Simulation summary

bare (111)-oriented copper surface, surface Cu atom (bonded to 9 Cu, and to Ti of the adsorbate; 0.2 Å below the adsorbate-free surface's top heavy atom) beside intact adsorbed TiBr4, adsorbed at an areal density of 1.14/nm² by RPBE ΔSCF on r2SCAN+rVV10 geometries (remark: its lab check passed, but had no case like this) → Cu 2p3/2 core-level binding energy relative to E<sub>F</sub> (calibrated against one experimental peak) 933.22 eV, binding energy offset of the copper 2p3/2 photoemission peak from the substrate's own peak 0.41 eV